r²SCAN predicts that a (100)-oriented surface of Nb2NiSi2 (space group No. 127) (spin polarization neglected) has a work function of 4.25 eV.

r²SCAN gives NpO12Sc6 (space group No. 148) a calculated Kane energy of the transition across the least direct gap of 0.00 eV.

r²SCAN predicts that distorted infinite-layer CaFeO2 has a shear modulus of 44 GPa and a Young's modulus of 115 GPa.

r²SCAN predicts that the (100) surface of Sc4O5 (space group I4/m) has a work function of 2.79 eV.